Simulation summary

HSE06 predicts that a (110)-oriented surface of manganese iron arsenide (Mn₂FeAs) (space group F-43m, #216) (4.0-Å-thick slab) (remark: doubtful) has a work function of 3.9 eV.
HSE06 gives substitutional Ga on the Fe site in rhombohedral bismuth ferrite (space group R3c, #161) (substituted fraction x = 1/8) a calculated widest gap near the Fermi level of 3.289 eV, a calculated gap between filled and empty levels of 3.289 eV, a net spin moment of the cell of 5 μB and a largest spin moment on one atom of 4.142 μB.
rMS-RPBEl gives a (110)-oriented surface of YAu₄ intermetallic (space group C2/m, #12) (10.6-Å-thick slab) a density of states within about 0.2 eV of the Fermi level of 0.369 states/eV per atom.
r²SCAN predicts that KRuO3 (space group P21/c) (remark: doubtful) has an electron effective mass of 4.50 m_e.
BEEF-vdW gives tantalum tin sulfide (TaSn₃S₈) (space group P-3m1, #164) a density of states within about 0.4 eV of the Fermi level of 0.189 states/eV per atom.
LDA gives a (111)-oriented surface of YGa₃ intermetallic (space group Pm-3m, #221) (12.2-Å-thick slab) a calculated band gap of 0.0 eV.
r2SCAN+D3(BJ)-ATM gives substitutional P on the N site (site 1 of 4) in HfNbCN (space group P4mm, #99) (12.5% P doping) a density of states within about 0.4 eV of the Fermi level of 0.332 states/eV per atom.
vdW-DF2 predicts that substitutional P on the Se site in YAgSSe (space group P2₁, #4) (substituted fraction x = 1/8) (remark: doubtful: it includes the strain energy of another functional's geometry) has a substitution energy of 1.9 eV.
r2SCAN+SOC gives substitutional Hf on the Ti site in ε-dititanium nitride (space group P4₂/mnm, #136) (25% Hf doping) a density of states within about 0.4 eV of the Fermi level of 0.461 states/eV per atom.
BEEF-vdW predicts that a (10-10) slab of manganese germanide (Mn₂Ge) (t ≈ 14 Å, outermost Mn atoms replaced with Fe) has a density of states within about 0.2 eV of the Fermi level of 0.977 states/eV per atom, a spin polarisation near the Fermi level of -24.08 % and a largest spin moment on one atom of 2.596 μB.
r2SCAN+rVV10 gives the (101) surface of MgGa2Te4 (space group I-42m) (21.4 Å film) (remark: doubtful: it includes the strain energy of another functional's geometry) a surface energy of 0.4 J/m2.
HSE06 gives substitutional Sn on the Nb site in titanium tantalum niobium carbide (TiTa₄NbC₆) (space group Pmm2, #25) (substituted fraction x = 1/4) a substitution energy of 5.9 eV.
LDA predicts that CaMgAuIn (space group Cmc21) has a density of states within about 0.2 eV of the Fermi level of 0.425 states/eV per atom.
HSE06 gives a (001)-oriented surface of Au₈InSn₂ intermetallic (space group C2/m, #12) (6.4-Å-thick slab) a work function of 4.4 eV.
GGA-PBEsol gives a (001)-oriented surface of palladium bismuth arsenide (PdBiAs) (space group P2₁3, #198) (12.7-Å-thick slab) a calculated band gap of 0.0 eV.
BEEF-vdW predicts that Pt₁₆ZrSn₁₅ intermetallic (space group P-6m2, #187) has a density of states within about 0.4 eV of the Fermi level of 0.374 states/eV per atom.